{"compound": "Al3AsSb2", "space_group": "Cm", "system": "neutral Sb-on-Al antisite (next to 1 As and 3 Sb), 30-atom cell, from the pure elements", "method": "MACE-MPA-0 (machine-learned potential)", "formation energy [eV]": 1.29}
{"compound": "tetragonal WAlBi", "space_group": "I4mm, #107", "system": "neutral tungsten vacancy, 27-atom supercell, elemental reference states", "method": "AM05", "remark": "doubtful: it includes the strain energy of another functional's geometry", "formation energy [eV]": -0.24}
{"compound": "AgO", "space_group": "P42/mmc", "system": "neutral H interstitial, 32-atom cell, O-rich", "method": "DFT (PBE)", "formation energy [eV]": -0.42}
{"compound": "Hf2SnS6", "system": "neutral hafnium vacancy in a sheet, 27-atom supercell, elemental reference states", "method": "RPBE", "remark": "doubtful: it includes the strain energy of another functional's geometry", "formation energy [eV]": 6.78}
{"compound": "monoclinic In2AlN2P", "space_group": "Cm, #8", "system": "neutral aluminum vacancy (next to 1 N), 36-atom supercell, elemental reference states", "method": "DFT (r2SCAN)", "formation energy [eV]": 5.65}
{"compound": "rhombohedral Ge7Si3", "space_group": "R3m, #160", "system": "neutral germanium-on-silicon antisite defect (site 3 of 3), supercell of 40 atoms, under germanium-rich conditions", "method": "PET-OMat-S (machine-learned potential)", "formation energy [eV]": 0.03}
{"compound": "Ga2TeSe", "system": "neutral gallium vacancy (next to 1 Ga and 3 Te) in a sheet, 36-atom supercell, elemental reference states", "method": "DFT (PBE)", "remark": "doubtful: it includes the strain energy of another functional's geometry", "formation energy [eV]": 2.19}
{"compound": "rhombohedral In", "space_group": "R-3m, #166", "system": "neutral hydrogen interstitial defect, 27-atom supercell, elemental reference states", "method": "DFT (PBEsol)", "formation energy [eV]": 0.81}